Computed values

MACE-MPA-0 (machine-learned potential) gives monoclinic HfNbO8Ti2 (Pm, no. 6) a V/N of 11.7 A^3/atom.

PET-OMat-S (machine-learned potential) gives CuRhAl2 (P4/mmm) a bulk modulus K of 150 GPa.